Ba5In6O14 in Cmc21 was studied in an optimally tuned hybrid with spin-orbit coupling, where its theoretical electronic band gap equals 4.2 eV.
Within DFT (r2SCAN), monoclinic Tl2CuAsO4 in P2_1 is found to have a theoretical E_g^dir of 1.86 eV.
monoclinic YZrF7 in P2_1 was studied in r2SCAN0, where its static dielectric constant ε_0 equals 7.
Within DFT (r2SCAN), triclinic ZrSn4O10 in P-1 is found to have a compression modulus of 208 GPa.
orthorhombic Li2CdGeS4 in Pmn2_1 was studied in Boltzmann equation in r2SCAN+rVV10, where its coherence fraction κ_C/(κ_P + κ_C) at room temperature from r2SCAN BTE calculations equals 2.56 %, its lattice thermal conductivity anisotropy κ_max/κ_min at room temperature (dispersion-corrected r2SCAN) equals 1.86, its lattice thermal conductivity along the least conductive direction at room temperature (dispersion-corrected r2SCAN) equals 3.31 W/m-K, its mean phonon Γ/ω (r2SCAN+vdW, 300 K) equals 1.3 % and its mean κ_lat at room temperature obtained by solving the phonon Boltzmann equation with r2SCAN force constants equals 4.77 W/m-K.
Within DFT (r2SCAN), a (10-11) slab of rhombohedral K4CdP2 in R-3m is found to have a surface energy σ of 0.2 J/m^2.
Within DFT (r2SCAN), monoclinic Ho4PtCu3 in Pm (remark: 4f moments left out) is found to have a magnetic moment per atom of 0.0 Bohr magnetons per atom.
monoclinic ordered Sr0.2Ca0.8O in C2/m was studied in Boltzmann equation in r2SCAN, where its coherence fraction κ_C/(κ_P + κ_C) at 600 K from r2SCAN BTE calculations equals 14.77 %, its highest-to-lowest directional ratio of lattice thermal conductivity κ_l at 600 K obtained by solving the BTE with r2SCAN force constants equals 1.59, its worst-direction phonon thermal conductivity k_ph at 600 K (Boltzmann transport, r2SCAN) equals 2.88 W/m-K, its mean relative spectral width of the phonon modes at 600 K from Boltzmann transport theory at the r²SCAN level equals 5.01 % and its mean phonon thermal conductivity at 600 K calculated with the r2SCAN functional equals 3.79 W/m-K.